Q: What does SevenNet-0+D3(BJ) (machine-learned potential) give for WSeTe in R3m?
A: The energy of formation is -0.38 eV per atom.